DFT results

r2SCAN + spin-orbit coupling predicts that positive charge carriers (holes) in Hf2ZrNiPd3As4 in Pm (remark: The undoped crystal's own electrons and holes change the coefficient by 10 μV/K or more up to 10²⁰ per cm³ at 300 K, up to 10²¹ at 600 K and up to 10²¹ at 900 K, and the second set's often at heavier doping and lower temperature too. Those values, of which some even have their sign reversed, hang on the overlap, and on giving electrons and holes the same relaxation time. r2SCAN can close a real gap. HSE06 gives these bands no gap) has a Seebeck coefficient at 300 K (doping 1e+18 per cm³) of -5 μV/K, a Seebeck coefficient at 300 K (doping 1e+19 per cm³) of -5 μV/K, a Seebeck coefficient at 300 K (doping 1e+20 per cm³) of 1 μV/K and a Seebeck coefficient at 300 K (doping 1e+21 per cm³) of 27 μV/K.
HSE06 + spin-orbit coupling gives electrons in the conduction band of ordered Hg0.5Cd0.5S in Pmn21 a Seebeck coefficient at 300 K (doping 1e+18 per cm³) of -229 μV/K, a Seebeck coefficient at 300 K (doping 1e+19 per cm³) of -80 μV/K and a Seebeck coefficient at 300 K (doping 1e+20 per cm³) of -22 μV/K.
HSE06 + spin-orbit coupling gives positive charge carriers (holes) in La(SeO3)F in P21/m a Seebeck coefficient at 300 K (doping 1e+18 per cm³) of 638 μV/K, a Seebeck coefficient at 300 K (doping 1e+19 per cm³) of 441 μV/K, a Seebeck coefficient at 300 K (doping 1e+20 per cm³) of 247 μV/K and a Seebeck coefficient at 300 K (doping 1e+21 per cm³) of 89 μV/K.
HSE06 hybrid DFT gives positive charge carriers (holes) in KTbS2 in R-3m a Seebeck coefficient at 300 K (doping 1e+18 per cm³) of 559 μV/K, a Seebeck coefficient at 300 K (doping 1e+19 per cm³) of 362 μV/K, a Seebeck coefficient at 300 K (doping 1e+20 per cm³) of 178 μV/K and a Seebeck coefficient at 300 K (doping 1e+21 per cm³) of 43 μV/K.
r2SCAN + spin-orbit coupling gives electrons in Zn2Ge3O8 in P4332 a Seebeck coefficient at 300 K (doping 1e+18 per cm³) of -335 μV/K, a Seebeck coefficient at 300 K (doping 1e+19 per cm³) of -154 μV/K and a Seebeck coefficient at 300 K (doping 1e+20 per cm³) of -41 μV/K.
r2SCAN + spin-orbit coupling gives electrons in the conduction band of Cs2Te in Pnma a Seebeck coefficient at 300 K (doping 1e+18 per cm³) of -345 μV/K, a Seebeck coefficient at 300 K (doping 1e+19 per cm³) of -162 μV/K and a Seebeck coefficient at 300 K (doping 1e+20 per cm³) of -46 μV/K.
r2SCAN + spin-orbit coupling gives positive charge carriers (holes) in ordered Sb2Se2.625S0.375 in P-1 (remark: The undoped crystal's own electrons and holes change the coefficient by 10 μV/K or more up to 10¹⁸ per cm³ at 900 K, and the second set's often at heavier doping and lower temperature too. Those values hang on the gap, and on giving electrons and holes the same relaxation time. r2SCAN usually makes a gap too narrow) a Seebeck coefficient at 300 K (doping 1e+18 per cm³) of 590 μV/K, a Seebeck coefficient at 300 K (doping 1e+19 per cm³) of 392 μV/K, a Seebeck coefficient at 300 K (doping 1e+20 per cm³) of 194 μV/K and a Seebeck coefficient at 300 K (doping 1e+21 per cm³) of 8 μV/K.
HSE06 + spin-orbit coupling predicts that electrons in LuSBr in Pmmn has a Seebeck coefficient at 300 K (doping 1e+18 per cm³) of -502 μV/K, a Seebeck coefficient at 300 K (doping 1e+19 per cm³) of -313 μV/K, a Seebeck coefficient at 300 K (doping 1e+20 per cm³) of -174 μV/K and a Seebeck coefficient at 300 K (doping 1e+21 per cm³) of -80 μV/K.
r2SCAN + spin-orbit coupling predicts that electrons in the conduction band of CoAsS in P213 (remark: The undoped crystal's own electrons and holes change the coefficient by 10 μV/K or more up to 10¹⁹ per cm³ at 900 K, and the second set's often at heavier doping and lower temperature too. Those values hang on the gap, and on giving electrons and holes the same relaxation time. r2SCAN usually makes a gap too narrow. HSE06 gives these bands a gap of 1.72 eV) has a Seebeck coefficient at 300 K (doping 1e+18 per cm³) of -734 μV/K, a Seebeck coefficient at 300 K (doping 1e+19 per cm³) of -536 μV/K, a Seebeck coefficient at 300 K (doping 1e+20 per cm³) of -338 μV/K and a Seebeck coefficient at 300 K (doping 1e+21 per cm³) of -148 μV/K.
r2SCAN + spin-orbit coupling gives electrons in the conduction band of ordered Mg0.5Zn0.5Se0.5S0.5 in P3m1 a Seebeck coefficient at 300 K (doping 1e+18 per cm³) of -278 μV/K, a Seebeck coefficient at 300 K (doping 1e+19 per cm³) of -110 μV/K and a Seebeck coefficient at 300 K (doping 1e+20 per cm³) of -29 μV/K.
HSE06 + spin-orbit coupling predicts that positive charge carriers (holes) in PbC4NH5S2 in P-1 has a Seebeck coefficient at 300 K (doping 1e+18 per cm³) of 588 μV/K, a Seebeck coefficient at 300 K (doping 1e+19 per cm³) of 391 μV/K, a Seebeck coefficient at 300 K (doping 1e+20 per cm³) of 207 μV/K and a Seebeck coefficient at 300 K (doping 1e+21 per cm³) of 58 μV/K.
r2SCAN + spin-orbit coupling predicts that electrons in Cu2ZnSiTe3S in Cm (remark: The undoped crystal's own electrons and holes change the coefficient by 10 μV/K or more up to 10¹⁸ per cm³ at 600 K and up to 10¹⁹ at 900 K, and the second set's often at heavier doping and lower temperature too. Those values hang on the gap, and on giving electrons and holes the same relaxation time. r2SCAN usually makes a gap too narrow. HSE06 gives these bands a gap of 1.02 eV) has a Seebeck coefficient at 300 K (doping 1e+18 per cm³) of -327 μV/K, a Seebeck coefficient at 300 K (doping 1e+19 per cm³) of -150 μV/K and a Seebeck coefficient at 300 K (doping 1e+20 per cm³) of -56 μV/K.
r2SCAN + spin-orbit coupling gives electrons in the conduction band of NASICON-type NaSn2(PO4)3 in R-3 a Seebeck coefficient at 300 K (doping 1e+18 per cm³) of -407 μV/K, a Seebeck coefficient at 300 K (doping 1e+19 per cm³) of -216 μV/K and a Seebeck coefficient at 300 K (doping 1e+20 per cm³) of -70 μV/K.
r2SCAN + spin-orbit coupling gives electrons in the conduction band of La2YSbO7 in Imma a Seebeck coefficient at 300 K (doping 1e+18 per cm³) of -415 μV/K, a Seebeck coefficient at 300 K (doping 1e+19 per cm³) of -224 μV/K and a Seebeck coefficient at 300 K (doping 1e+20 per cm³) of -75 μV/K.
r2SCAN + spin-orbit coupling predicts that electrons in the conduction band of Zn3BeSe4 in I-42m has a Seebeck coefficient at 300 K (doping 1e+18 per cm³) of -262 μV/K, a Seebeck coefficient at 300 K (doping 1e+19 per cm³) of -99 μV/K and a Seebeck coefficient at 300 K (doping 1e+20 per cm³) of -26 μV/K.
HSE06 + spin-orbit coupling gives electrons in the conduction band of In4S3 in Pnnm a Seebeck coefficient at 300 K (doping 1e+18 per cm³) of -323 μV/K, a Seebeck coefficient at 300 K (doping 1e+19 per cm³) of -140 μV/K and a Seebeck coefficient at 300 K (doping 1e+20 per cm³) of -60 μV/K.
HSE06 + spin-orbit coupling predicts that electrons in the conduction band of C6H4CuN5 in P-1 (remark: The electrons are so heavy that they may hop rather than move in bands, which the calculation assumes) has a Seebeck coefficient at 300 K (doping 1e+18 per cm³) of -717 μV/K, a Seebeck coefficient at 300 K (doping 1e+19 per cm³) of -518 μV/K, a Seebeck coefficient at 300 K (doping 1e+20 per cm³) of -320 μV/K and a Seebeck coefficient at 300 K (doping 1e+21 per cm³) of -126 μV/K.
HSE06 + spin-orbit coupling predicts that electrons in the conduction band of Lu2ZnO4 in C2/m has a Seebeck coefficient at 300 K (doping 1e+18 per cm³) of -402 μV/K, a Seebeck coefficient at 300 K (doping 1e+19 per cm³) of -211 μV/K and a Seebeck coefficient at 300 K (doping 1e+20 per cm³) of -68 μV/K.
HSE06 + spin-orbit coupling gives positive charge carriers (holes) in C16H16I2O14Zn2 in C2 (remark: The holes are so heavy that they may hop rather than move in bands, which the calculation assumes) a Seebeck coefficient at 300 K (doping 1e+18 per cm³) of 671 μV/K, a Seebeck coefficient at 300 K (doping 1e+19 per cm³) of 473 μV/K, a Seebeck coefficient at 300 K (doping 1e+20 per cm³) of 274 μV/K and a Seebeck coefficient at 300 K (doping 1e+21 per cm³) of 68 μV/K.
r2SCAN + spin-orbit coupling gives positive charge carriers (holes) in Ti3Pt4Sb4 in I-42m (remark: The undoped crystal's own electrons and holes change the coefficient by 10 μV/K or more up to 10¹⁹ per cm³ at 900 K, and the second set's often at heavier doping and lower temperature too. Those values hang on the gap, and on giving electrons and holes the same relaxation time. HSE06 gives these bands a gap of 1.37 eV) a Seebeck coefficient at 300 K (doping 1e+18 per cm³) of 630 μV/K, a Seebeck coefficient at 300 K (doping 1e+19 per cm³) of 434 μV/K, a Seebeck coefficient at 300 K (doping 1e+20 per cm³) of 247 μV/K and a Seebeck coefficient at 300 K (doping 1e+21 per cm³) of 93 μV/K.
r2SCAN + spin-orbit coupling predicts that positive charge carriers (holes) in rocksalt CsBr has a Seebeck coefficient at 300 K (doping 1e+18 per cm³) of 760 μV/K, a Seebeck coefficient at 300 K (doping 1e+19 per cm³) of 562 μV/K, a Seebeck coefficient at 300 K (doping 1e+20 per cm³) of 364 μV/K and a Seebeck coefficient at 300 K (doping 1e+21 per cm³) of 170 μV/K.
HSE06 + spin-orbit coupling predicts that electrons in the conduction band of ordered Cd0.5Zn0.5Te0.5Se0.5 in R3m has a Seebeck coefficient at 300 K (doping 1e+18 per cm³) of -227 μV/K, a Seebeck coefficient at 300 K (doping 1e+19 per cm³) of -79 μV/K and a Seebeck coefficient at 300 K (doping 1e+20 per cm³) of -22 μV/K.
HSE06 + spin-orbit coupling predicts that positive charge carriers (holes) in KYSiS4 in P21 has a Seebeck coefficient at 300 K (doping 1e+18 per cm³) of 662 μV/K, a Seebeck coefficient at 300 K (doping 1e+19 per cm³) of 464 μV/K, a Seebeck coefficient at 300 K (doping 1e+20 per cm³) of 268 μV/K and a Seebeck coefficient at 300 K (doping 1e+21 per cm³) of 85 μV/K.
HSE06 + spin-orbit coupling predicts that positive charge carriers (holes) in Ba2SnTe2S2 in P21/m has a Seebeck coefficient at 300 K (doping 1e+18 per cm³) of 417 μV/K, a Seebeck coefficient at 300 K (doping 1e+19 per cm³) of 227 μV/K, a Seebeck coefficient at 300 K (doping 1e+20 per cm³) of 83 μV/K and a Seebeck coefficient at 300 K (doping 1e+21 per cm³) of 15 μV/K.